First-principles data

As measured, NOBF4 (orthorhombic, Pnma) has a density of 2.185 g/cm³. optB86b-vdW gives NOBF$_{4}$ [Cm] a calculated density of 2.12 g/cm³ and an energy relative to competing phases of -50 meV atom⁻¹. r2SCAN+rVV10 gives In$_{2}$Nb$_{3}$Ti$_{2}$Sc [P4/mmm] a calculated density of 7.08 g/cm³, a cohesive energy E$_{c}$ of 5.20 eV per atom and a DOS at E$_{F}$ of 1.011 per eV per atom. r²SCAN gives Al$_{2}$ZnHf [P4/mmm] a calculated density of 7.57 g/cm³, an energy relative to competing phases of -11 meV atom⁻¹, a cohesive energy E$_{c}$ of 4.18 eV per atom and a DOS at E$_{F}$ of 0.24 per eV per atom. HSE06 predicts that ScPbO$_{2}$F [P4/mmm] has a theoretical minimum direct band gap of 3.15 eV.